DFT results

GGA-PBEsol predicts that PtMn (P4/mmm) (-1.6% uniaxial strain along [001]) (remark: doubtful: the run may have ended in a false, metastable or unconverged electronic or spin state) has a density of states within about 0.4 eV of the Fermi level of 0.628 states/eV per atom, a highest zone-centre vibration of the computed cell of 241.4 cm⁻¹ and a largest spin moment on one atom of 3.506 μB. Experimentally, unstrained PtMn (P4/mmm) has an ordered moment of 4.3 μB (for Mn, atomically ordered).
PET-OMAD-S (machine-learned potential) gives D0a NbNi$_{3}$ (+1% uniaxial strain along [010]) (remark: without LO-TO splitting) a top optical phonon of 267 cm-1.
HSE predicts that Ag3NbS2Te2 (C2) (remark: without LO-TO splitting) has a top optical phonon of 402 cm-1.
HSE06+D3 predicts that VSeBr (P21/m) has a largest spin moment on one atom of 2.107 μB.
r²SCAN predicts that MgSi2 (R-3m) (remark: without LO-TO splitting) has a top optical phonon of 451 cm-1.
r²SCAN gives Fe$_{3}$PbSn$_{2}$ (P6/mmm) (remark: not the ground state; doubtful) an energy of formation of 0.13 eV/atom.
r²SCAN gives MgPtAgIn (F$\bar{4}$3m) (remark: without LO-TO splitting) a top optical phonon of 233 cm-1.
HSE predicts that GaAlAsSb (Pmc21) has a theoretical smallest direct gap of 0.860 eV.
r²SCAN predicts that 6H-SiC (P63mc) (+1% biaxial strain in the (10-10) plane) has a theoretical band gap of 2.24 eV. In experiments on unstrained SiC (6H, P63mc), the band gap is 3.02 eV (0 K, indirect).
r²SCAN gives SrCuPb (I4$_{1}$md) a lowest optical phonon at the zone centre (negative if imaginary) of 48.13 cm⁻¹.
HSE gives Pd$_{7}$Au (Fm$\bar{3}$m) (remark: without LO-TO splitting) a top optical phonon of 215 cm-1.
GGA-PBEsol gives Zr$_{2}$PdAuCu$_{2}$In$_{2}$ (P$\bar{4}$m2) (on the lattice of Zr2PdNiCu2In2) a resistivity from phonons at 300 K (in the basal plane) of 17.25 μΩ cm, a resistivity from phonons at 300 K (along c) of 18.84 μΩ cm, an electron-phonon coupling constant λ of 0.221 and an electrons' mean free path at 300 K of 11.95 nm.
GGA-PBEsol gives LiFeF$_{6}$ (P312) (remark: doubtful: two programs disagree under PBEsol) a largest spin moment on one atom of 2.212 μB.
PET-OMat-S (machine-learned potential) gives Ag$_{2}$In$_{2}$Se$_{3}$S (Pm) (+1% uniaxial strain along [010]) a lowest optical phonon at the zone centre (negative if imaginary) of 21.07 cm⁻¹.
MVS gives InAl$_{2}$P$_{2}$As (P3m1) a theoretical band gap of 1.99 eV.
PET-MAD-S 1.6 (machine-learned potential) predicts that cesium thallium iodide (CsTlI2) (R3m) has an elastic constant C44 of 9.41 GPa, a Poisson's ratio (Hill average) of 0.331, a longitudinal speed of sound in a polycrystal of 1.918 km/s, a transverse speed of sound in a polycrystal of 0.963 km/s and an elastic Debye temperature of 87.20 K.